compound	space group	functional	result
Cd2Zn2SeS3	C2	strained cells' levels (r²SCAN, without spin-orbit coupling)	deformation potential Ξ of the conduction band 5.1 eV
Te4TiZr	P2/m	r²SCAN+rVV10	incompressibility 29 GPa
Ca2S5Zn3	I-4m2	DFT-HSE06	average volume per atom 24 Å³/atom
S7Sc5	C2/m	DFT-r2SCAN	ΔHf -2.2 eV atom⁻¹